Q: What does r²SCAN+rVV10 and r²SCAN give for Ag2In2SiSe6 [Cc] (remark: signs depend on the cell's orientation)?
A: The piezoelectric stress coefficient e31 is -0.02 C/m2, the piezoelectric stress coefficient e32 is 0.08 C/m2, the piezoelectric stress coefficient e33 is -0.31 C/m2 and the piezoelectric stress coefficient e35 is -0.12 C/m2.

Q: What does r²SCAN+rVV10 and r²SCAN give for BaAu2GeSe3S [P1] (remark: signs depend on the cell's orientation)?
A: The piezoelectric stress coefficient e11 is 0.06 C/m2, the piezoelectric stress coefficient e12 is -0.11 C/m2, the piezoelectric stress coefficient e13 is 0.17 C/m2, the piezoelectric stress coefficient e14 is 0.05 C/m2, the piezoelectric stress coefficient e15 is 0.00 C/m2 and the piezoelectric stress coefficient e16 is 0.08 C/m2.

Q: What does r²SCAN+rVV10 and r²SCAN give for MgTe [R3m] (remark: signs depend on the cell's orientation)?
A: The piezoelectric stress coefficient e15 is -0.10 C/m2, the piezoelectric stress coefficient e22 is 0.04 C/m2, the piezoelectric stress coefficient e31 is -0.11 C/m2 and the piezoelectric stress coefficient e33 is 0.24 C/m2.

Q: What does DFT (r2SCAN) give for La(CO3)F [P-62m] (remark: signs depend on the cell's orientation)?
A: The piezoelectric stress coefficient e11 is -0.80 C/m2.

Q: What does r²SCAN+U and HSE06 give for SrFeRhO6 [P312] (remark: signs depend on the cell's orientation)?
A: The piezoelectric stress coefficient e14 is 0.00 C/m2 and the piezoelectric stress coefficient e22 is -0.21 C/m2.

Task: estimate the DFT (r2SCAN) result for Zn(N3)2 [C2] (remark: signs depend on the cell's orientation).
Answer: piezoelectric stress coefficient e34 0.13 C/m2 and piezoelectric stress coefficient e36 0.12 C/m2

Q: What does r²SCAN+U and HSE06 give for Mg2InMoO6 [P1] (remark: signs depend on the cell's orientation)?
A: The piezoelectric stress coefficient e31 is 0.03 C/m2, the piezoelectric stress coefficient e32 is 0.14 C/m2, the piezoelectric stress coefficient e33 is -0.12 C/m2, the piezoelectric stress coefficient e34 is 0.12 C/m2, the piezoelectric stress coefficient e35 is 0.51 C/m2 and the piezoelectric stress coefficient e36 is -0.32 C/m2.

Task: estimate the r²SCAN+rVV10 and r²SCAN result for ZnIn2TeSe3 [P1] (remark: signs depend on the cell's orientation).
Answer: piezoelectric stress coefficient e11 0.03 C/m2, piezoelectric stress coefficient e12 0.01 C/m2, piezoelectric stress coefficient e13 0.00 C/m2, piezoelectric stress coefficient e14 -0.15 C/m2, piezoelectric stress coefficient e15 0.03 C/m2 and piezoelectric stress coefficient e16 0.01 C/m2

Task: estimate the r²SCAN+U and HSE06 result for BaMnIrO6 [P312] (remark: signs depend on the cell's orientation).
Answer: piezoelectric stress coefficient e14 -0.17 C/m2 and piezoelectric stress coefficient e22 0.06 C/m2

Task: estimate the DFT (r2SCAN) result for orthorhombic BaSiO3 (remark: signs depend on the cell's orientation).
Answer: piezoelectric stress coefficient e14 0.04 C/m2, piezoelectric stress coefficient e25 -0.02 C/m2 and piezoelectric stress coefficient e36 0.35 C/m2

Task: estimate the DFT (r2SCAN) result for InAl2P3 [Cc] (remark: signs depend on the cell's orientation).
Answer: piezoelectric stress coefficient e11 -0.03 C/m2, piezoelectric stress coefficient e12 0.02 C/m2, piezoelectric stress coefficient e13 0.01 C/m2, piezoelectric stress coefficient e15 -0.01 C/m2, piezoelectric stress coefficient e24 -0.02 C/m2 and piezoelectric stress coefficient e26 0.03 C/m2

Q: What does DFT (r2SCAN) give for BaGa2GeS6 [P1] (remark: signs depend on the cell's orientation)?
A: The piezoelectric stress coefficient e31 is 0.10 C/m2, the piezoelectric stress coefficient e32 is 0.02 C/m2, the piezoelectric stress coefficient e33 is 0.42 C/m2, the piezoelectric stress coefficient e34 is 0.23 C/m2, the piezoelectric stress coefficient e35 is 0.04 C/m2 and the piezoelectric stress coefficient e36 is 0.17 C/m2.

Q: What does r²SCAN+rVV10 and r²SCAN give for KNdSiS4 [P21] (remark: signs depend on the cell's orientation)?
A: The piezoelectric stress coefficient e14 is -0.02 C/m2, the piezoelectric stress coefficient e16 is -0.05 C/m2, the piezoelectric stress coefficient e21 is 0.15 C/m2, the piezoelectric stress coefficient e22 is 0.64 C/m2, the piezoelectric stress coefficient e23 is -0.06 C/m2 and the piezoelectric stress coefficient e25 is -0.02 C/m2.

Task: estimate the DFT (r2SCAN) result for AgGa3As2Se2 [P-4m2] (remark: signs depend on the cell's orientation).
Answer: piezoelectric stress coefficient e15 0.02 C/m2 and piezoelectric stress coefficient e31 -0.03 C/m2

Q: What does r²SCAN+rVV10 and r²SCAN give for Mg3Se2S [Cc] (remark: signs depend on the cell's orientation)?
A: The piezoelectric stress coefficient e31 is 0.16 C/m2, the piezoelectric stress coefficient e32 is 0.16 C/m2, the piezoelectric stress coefficient e33 is -0.32 C/m2 and the piezoelectric stress coefficient e35 is 0.00 C/m2.

Q: What does DFT (r2SCAN) give for BaB4S7 [Pmn21] (remark: signs depend on the cell's orientation)?
A: The piezoelectric stress coefficient e15 is 0.01 C/m2, the piezoelectric stress coefficient e24 is 0.05 C/m2, the piezoelectric stress coefficient e31 is -0.12 C/m2, the piezoelectric stress coefficient e32 is -0.16 C/m2 and the piezoelectric stress coefficient e33 is 0.31 C/m2.

Task: estimate the r²SCAN+rVV10 and r²SCAN result for Cd2SnSiAs4 [I-4] (remark: signs depend on the cell's orientation).
Answer: piezoelectric stress coefficient e14 0.14 C/m2, piezoelectric stress coefficient e15 -0.01 C/m2, piezoelectric stress coefficient e31 -0.04 C/m2 and piezoelectric stress coefficient e36 -0.06 C/m2

Q: What does r²SCAN+U and HSE06 give for huntite-type SmFe3(BO3)4 (remark: signs depend on the cell's orientation)?
A: The piezoelectric stress coefficient e11 is -0.98 C/m2 and the piezoelectric stress coefficient e14 is 0.35 C/m2.

Q: What does r²SCAN+U and HSE06 give for NiS3O9 [Cc] (remark: signs depend on the cell's orientation)?
A: The piezoelectric stress coefficient e31 is 0.07 C/m2, the piezoelectric stress coefficient e32 is -0.16 C/m2, the piezoelectric stress coefficient e33 is -0.04 C/m2 and the piezoelectric stress coefficient e35 is -0.10 C/m2.

Q: What does r²SCAN+U and HSE06 give for ZnNiSnF6 [P312] (remark: signs depend on the cell's orientation)?
A: The piezoelectric stress coefficient e14 is -0.22 C/m2 and the piezoelectric stress coefficient e22 is 0.30 C/m2.

Q: What does DFT (r2SCAN) give for P2Se2O9 [Cc] (remark: signs depend on the cell's orientation)?
A: The piezoelectric stress coefficient e31 is 0.11 C/m2, the piezoelectric stress coefficient e32 is -1.06 C/m2, the piezoelectric stress coefficient e33 is 0.70 C/m2 and the piezoelectric stress coefficient e35 is -0.54 C/m2.

Task: estimate the DFT (r2SCAN) result for BaAlGeH [P3m1] (remark: signs depend on the cell's orientation).
Answer: piezoelectric stress coefficient e15 0.16 C/m2, piezoelectric stress coefficient e22 0.15 C/m2, piezoelectric stress coefficient e31 -0.28 C/m2 and piezoelectric stress coefficient e33 -0.28 C/m2

Q: What does DFT (r2SCAN) give for LiSiON [Pca21] (remark: signs depend on the cell's orientation)?
A: The piezoelectric stress coefficient e15 is 0.10 C/m2, the piezoelectric stress coefficient e24 is 0.16 C/m2, the piezoelectric stress coefficient e31 is 0.07 C/m2, the piezoelectric stress coefficient e32 is 0.25 C/m2 and the piezoelectric stress coefficient e33 is -1.15 C/m2.

Q: What does DFT (r2SCAN) give for Y3Ga5SiO14 [P3] (remark: signs depend on the cell's orientation)?
A: The piezoelectric stress coefficient e11 is 0.17 C/m2, the piezoelectric stress coefficient e14 is -0.43 C/m2, the piezoelectric stress coefficient e15 is -0.87 C/m2, the piezoelectric stress coefficient e22 is 0.78 C/m2, the piezoelectric stress coefficient e31 is -0.74 C/m2 and the piezoelectric stress coefficient e33 is -0.56 C/m2.

Task: estimate the DFT (r2SCAN) result for CaHfSi2O7 [C2] (remark: signs depend on the cell's orientation).
Answer: piezoelectric stress coefficient e34 -0.94 C/m2 and piezoelectric stress coefficient e36 -0.11 C/m2

Q: What does r²SCAN+rVV10 and r²SCAN give for YInSe3 [R3m] (remark: signs depend on the cell's orientation)?
A: The piezoelectric stress coefficient e15 is 0.02 C/m2, the piezoelectric stress coefficient e22 is 0.12 C/m2, the piezoelectric stress coefficient e31 is -0.13 C/m2 and the piezoelectric stress coefficient e33 is -0.80 C/m2.

Task: estimate the r²SCAN+rVV10 and r²SCAN result for YAuSe2 [Pmn21] (remark: signs depend on the cell's orientation).
Answer: piezoelectric stress coefficient e15 0.21 C/m2, piezoelectric stress coefficient e24 -1.26 C/m2, piezoelectric stress coefficient e31 0.51 C/m2, piezoelectric stress coefficient e32 0.08 C/m2 and piezoelectric stress coefficient e33 0.22 C/m2

Q: What does r²SCAN+rVV10 and r²SCAN give for AgAlP2Se6 [C2] (remark: signs depend on the cell's orientation)?
A: The piezoelectric stress coefficient e14 is 0.00 C/m2, the piezoelectric stress coefficient e16 is 0.19 C/m2, the piezoelectric stress coefficient e21 is 0.18 C/m2, the piezoelectric stress coefficient e22 is -0.17 C/m2, the piezoelectric stress coefficient e23 is 0.01 C/m2 and the piezoelectric stress coefficient e25 is 0.00 C/m2.

Q: What does DFT (r2SCAN) give for YCuSnS3 [Ama2] (remark: signs depend on the cell's orientation)?
A: The piezoelectric stress coefficient e15 is -0.47 C/m2, the piezoelectric stress coefficient e24 is -0.38 C/m2, the piezoelectric stress coefficient e31 is -0.41 C/m2, the piezoelectric stress coefficient e32 is -0.41 C/m2 and the piezoelectric stress coefficient e33 is -1.08 C/m2.

Task: estimate the r²SCAN+rVV10 and r²SCAN result for InAlSeS2 [Cmc21] (remark: signs depend on the cell's orientation).
Answer: piezoelectric stress coefficient e15 0.13 C/m2, piezoelectric stress coefficient e24 0.09 C/m2, piezoelectric stress coefficient e31 0.07 C/m2, piezoelectric stress coefficient e32 0.06 C/m2 and piezoelectric stress coefficient e33 -0.26 C/m2

Q: What does r²SCAN+rVV10 and r²SCAN give for MgGaAlTe2Se2 [P1] (remark: signs depend on the cell's orientation)?
A: The piezoelectric stress coefficient e21 is 0.02 C/m2, the piezoelectric stress coefficient e22 is -0.03 C/m2, the piezoelectric stress coefficient e23 is 0.01 C/m2, the piezoelectric stress coefficient e24 is -0.01 C/m2, the piezoelectric stress coefficient e25 is 0.10 C/m2 and the piezoelectric stress coefficient e26 is -0.01 C/m2.

Q: What does r²SCAN+rVV10 and r²SCAN give for AgAlTeS [Cc] (remark: signs depend on the cell's orientation)?
A: The piezoelectric stress coefficient e11 is -0.05 C/m2, the piezoelectric stress coefficient e12 is 0.09 C/m2, the piezoelectric stress coefficient e13 is 0.09 C/m2, the piezoelectric stress coefficient e15 is -0.24 C/m2, the piezoelectric stress coefficient e24 is 0.25 C/m2 and the piezoelectric stress coefficient e26 is 0.04 C/m2.